## a-InGaZnO4 at a low density of 4.75 g/cm³, Ga atom (bonded to 4 O; 3.65 Å from the defect) at an O vacancy (charge 0; the missing O was bonded to 2 In, 1 Ga and 1 Zn; nearest metals Ga at 2.0 Å, Zn at 2.5 Å, In at 2.6 Å, In at 2.9 Å and Zn at 3.3 Å)
LAK on r2SCAN geometries results
remark: such values missed their lab check; a learned potential made the glass; the sign means little, as η is near 1
C_Q(⁷¹Ga): 19.7 MHz

## amorphous form of Ga2O3, Ga atom (bonded to 5 O; 2.99 Å from the defect) at interstitial H (charge -1; as H on metal; nearest metals Ga at 1.6 Å, Ga at 1.9 Å, Ga at 2.8 Å, Ga at 2.9 Å and Ga at 2.9 Å)
LAK on r2SCAN geometries results
remark: such values missed their lab check; a learned potential made the glass; usually not the lowest form at this charge; the sign means little, as η is near 1
C_Q(⁷¹Ga): -19.4 MHz

## amorphous mixed oxide of indium, gallium and zinc in the atomic proportions 1:3:2, Ga atom (bonded to 5 O at 1.90 to 2.07 Å), pristine structure from quench run 1
r2SCAN with semicore states results
remark: such values missed their lab check; a learned potential made the glass
C_Q(⁷¹Ga): 21.4 MHz

## amorphous ternary oxide containing indium and gallium in a mole ratio of 1 to 5, Ga atom (bonded to 5 O at 1.82 to 2.18 Å), pristine structure from quench run 2
HSE06 on r2SCAN geometries results
remark: such values missed their lab check; a learned potential made the glass; the sign means little, as η is near 1
C_Q(⁷¹Ga): 21.7 MHz

## amorphous ternary oxide containing indium and gallium in a mole ratio of 1 to 1, Ga atom (bonded to 4 O at 1.80 to 1.93 Å), pristine structure from quench run 2
r2SCAN with semicore states results
remark: such values missed their lab check; a learned potential made the glass; the sign means little, as η is near 1
C_Q(⁷¹Ga): -23.9 MHz

## amorphous ternary oxide containing gallium and zinc in a mole ratio of 2 to 1, Ga atom (bonded to 5 O at 1.88 to 2.17 Å), pristine structure from quench run 1
HSE06 on r2SCAN geometries results
remark: such values missed their lab check; a learned potential made the glass
C_Q(⁷¹Ga): -12.0 MHz

## amorphous mixed oxide of indium, gallium and zinc in the atomic proportions 4:1:1, Ga atom (bonded to 5 O; 3.33 Å from the defect) at interstitial H (charge -1; as H on metal; nearest metals Zn at 1.8 Å, In at 1.8 Å, In at 2.8 Å, Ga at 2.9 Å and In at 3.0 Å)
LAK on r2SCAN geometries results
remark: such values missed their lab check; a learned potential made the glass; usually not the lowest form at this charge
C_Q(⁷¹Ga): 8.2 MHz

## amorphous In-Ga-Zn oxide (In:Ga:Zn = 2:2:1), Ga atom (bonded to 4 O at 1.81 to 1.95 Å), defect-free, quenched sample 3
LAK on r2SCAN geometries results
remark: such values missed their lab check; a learned potential made the glass
C_Q(⁷¹Ga): 18.0 MHz

## amorphous mixed oxide of indium, gallium and zinc in the atomic proportions 1:2:1, Ga atom (bonded to 5 O at 1.88 to 2.12 Å), pristine structure from quench run 1
r2SCAN with semicore states results
remark: such values missed their lab check; a learned potential made the glass
C_Q(⁷¹Ga): 13.7 MHz

## amorphous In-Ga oxide (In:Ga = 2:1), Ga atom (bonded to 5 O; 2.50 Å from the defect) at interstitial H (charge -1; as a hydroxyl; nearest metals In at 2.5 Å, Ga at 2.5 Å, In at 2.6 Å, In at 2.6 Å and In at 2.9 Å)
HSE06 on r2SCAN geometries results
remark: such values missed their lab check; a learned potential made the glass; it may ionize in a larger cell; metals trap two of the electrons, and in HSE06 such forms are almost never as stable as charge +1; includes a lasting rearrangement of the glass
C_Q(⁷¹Ga): 20.8 MHz

## amorphous mixed oxide of indium, gallium and zinc in the atomic proportions 2:1:1, Ga atom (bonded to 4 O; 3.59 Å from the defect) at an O vacancy holding two H (charge 0; as two H on metals; the missing O was bonded to 3 In and 1 Zn; nearest metals In at 2.0 Å, In at 2.2 Å, In at 2.3 Å, Zn at 3.1 Å and Ga at 3.6 Å)
r²SCAN results
remark: such values missed their lab check; a learned potential made the glass
C_Q(⁷¹Ga): -8.3 MHz
electric field gradient asymmetry parameter: 0.35